According to DFT (LDA), tetragonal Fe2Co4InGa [P4/mmm] (remark: doubtful: it includes the strain energy of another functional's geometry) has a mixing energy relative to FeCo2Ga and FeCo2In in the Fm-3m structure of 8.444 meV per atom.